{"formula": "AlCdAg₂CsS₄", "sg": "P2/c, no. 13", "xc": "r²SCAN+rVV10", "shear modulus [GPa]": 7, "Young's modulus [GPa]": 18}
{"formula": "NbAsO₅", "sg": "P1̄, no. 2", "xc": "r2SCAN meta-GGA", "shear modulus [GPa]": 96, "Young's modulus [GPa]": 238}
{"formula": "Ba₆BiScB₆O₁₈", "sg": "R3̄, no. 148", "xc": "r²SCAN+rVV10", "shear modulus [GPa]": 39, "Young's modulus [GPa]": 101}
{"formula": "Ta₂Zr", "sg": "P6₃/mmc, no. 194", "xc": "r2SCAN meta-GGA", "shear modulus [GPa]": 29, "Young's modulus [GPa]": 82}
{"formula": "Ni3Ga2Ge", "sg": "P6/mmm", "xc": "r2SCAN meta-GGA", "shear modulus [GPa]": 69, "Young's modulus [GPa]": 179}
{"formula": "Ta2Ru2SnTe", "sg": "I-42d", "xc": "r2SCAN meta-GGA", "shear modulus [GPa]": 74, "Young's modulus [GPa]": 196}
{"formula": "MgPt4Zn11", "sg": "P4/mmm", "xc": "r2SCAN meta-GGA", "shear modulus [GPa]": 56, "Young's modulus [GPa]": 148}
{"formula": "SrYScHf2N5", "sg": "R3m", "xc": "r2SCAN meta-GGA", "shear modulus [GPa]": 137, "Young's modulus [GPa]": 332}
{"formula": "Zr7NbNi4Pd4Sn8", "sg": "Imm2", "xc": "r2SCAN meta-GGA", "shear modulus [GPa]": 69, "Young's modulus [GPa]": 177}
{"formula": "Nb₂SrSe₄", "sg": "P2₁2₁2₁, no. 19", "xc": "r²SCAN+rVV10", "shear modulus [GPa]": 36, "Young's modulus [GPa]": 91}
{"formula": "CoFeTi", "sg": "Imma, no. 74", "xc": "r2SCAN meta-GGA", "shear modulus [GPa]": 76, "Young's modulus [GPa]": 197}
{"formula": "SnNa₂Se₃", "sg": "Cmc2₁, no. 36", "xc": "r²SCAN+rVV10", "shear modulus [GPa]": 6, "Young's modulus [GPa]": 17}
{"formula": "BaZnS2", "sg": "C2/c", "xc": "r²SCAN+rVV10", "shear modulus [GPa]": 20, "Young's modulus [GPa]": 52}
{"formula": "K2ZnS2", "sg": "Ibam", "xc": "r2SCAN meta-GGA", "shear modulus [GPa]": 13, "Young's modulus [GPa]": 34}
{"formula": "MoTaB₂", "sg": "C2/m, no. 12", "xc": "DFT (PBEsol)", "shear modulus [GPa]": 206, "Young's modulus [GPa]": 507}
{"formula": "AlGaMo", "sg": "P3₂12, no. 153", "xc": "r²SCAN+rVV10", "shear modulus [GPa]": 41, "Young's modulus [GPa]": 113}